First-principles data

Si/Ti-terminated C54-TiSi2(131) with one Ti atom at 0.6 Å depth replaced by Hf, axes a < b < c by RPBE on rescaled rev-vdW-DF2 geometries (remark: the same calculation in rev-vdW-DF2 missed its lab check on pure metals) -> substitution energy (Hf taken from solid Hf, Ti returned to solid Ti) 0.28 eV, segregation energy (from the like site 4.6 Å deep, negative if this site is favored) -0.06 eV